DFT results

Crystal, System, Theory, Remark, Thermochemical threshold at 0 K [eV]
gas-phase dissociative ionization e⁻ + Mo(CO)(PMe3) → Mo(CO)⁺ + PMe3 + 2 e⁻, -, B2GP-PLYP-D3(BJ)//ωB97X-D3(BJ), not checked against measurements; spin-contaminated, 8.27
gas-phase DEA reaction PFBr2 + e⁻ → PFBr⁻ + Br, -, r²SCAN-D4//ωB97X-D3(BJ), not checked against measurements, 1.64
gas-phase dissociative electron attachment e⁻ + In(dmp) → In + dmp⁻, dmp: 3-dimethylaminopropyl, PBE0-D3(BJ)//ωB97X-D3(BJ), not checked against measurements, 2.49
the gas-phase ion-pair formation e⁻ + AlCl(OiPr) → Al(OiPr)⁺ + Cl⁻ + e⁻, -, B2GP-PLYP-D3(BJ)//ωB97X-D3(BJ), not checked against measurements, 7.91
the gas-phase dissociative ionization e⁻ + MoOCl(NEt2) → MoO(NEt2) + Cl⁺ + 2 e⁻, -, ωB97M-V//ωB97X-D3(BJ), not checked against measurements; a ground state's spin is unsure, 17.47
dipolar dissociation (DD) channel e⁻ + SbH2(NH2) → H⁻ + [SbH(NH2)]⁺ + e⁻ (gas phase), -, r²SCAN-D4//ωB97X-D3(BJ), not checked against measurements, 9.25
gas-phase dissociative electron attachment e⁻ + SiF2(OiPr) → SiF2⁻ + OiPr, -, r²SCAN-D4//ωB97X-D3(BJ), not checked against measurements, 2.57
dipolar dissociation (DD) channel e⁻ + GeOF → O⁻ + [GeF]⁺ + e⁻ (gas phase), -, ωB97M-V//ωB97X-D3(BJ), not checked against measurements, 9.90
the gas-phase dissociative electron attachment e⁻ + Si(vinyl)3 → Si(vinyl)2 + C2H3⁻, -, ωB97M-V//ωB97X-D3(BJ), not checked against measurements, 2.15
gas-phase dissociative electron attachment e⁻ + tBuSH → (CH3)2CSH + CH3⁻, parent molecule: tert-butanethiol, B2GP-PLYP-D3(BJ)//ωB97X-D3(BJ), not checked against measurements, 3.45
gas-phase dissociative ionization e⁻ + RuCp(SiH3)(CO) → RuCp(CO)⁺ + SiH3 + 2 e⁻, -, r²SCAN-D4//ωB97X-D3(BJ), not checked against measurements, 9.98
CdF + F⁺ + 2e⁻ channel in the electron ionization of gas-phase CdF2, -, B2GP-PLYP-D3(BJ)//ωB97X-D3(BJ), not checked against measurements, 21.74
the gas-phase dissociative electron attachment e⁻ + SiF2(OH) → SiF2 + OH⁻, -, B2GP-PLYP-D3(BJ)//ωB97X-D3(BJ), not checked against measurements, 1.69
gas-phase dissociative electron attachment e⁻ + SiH2F(NsBu2) → SiH2F + NsBu2⁻, -, B2GP-PLYP-D3(BJ)//ωB97X-D3(BJ), not checked against measurements, 3.33
gas-phase dissociative electron attachment e⁻ + InHEt → InEt + H⁻, -, PBE0-D3(BJ)//ωB97X-D3(BJ), not checked against measurements, 0.85
"dissociative electron ionisation of an isolated ZrCl2Br molecule into ZrClBr⁺, atomic chlorine and 2 outgoing electrons", -, ωB97M-V//ωB97X-D3(BJ), not checked against measurements, 12.43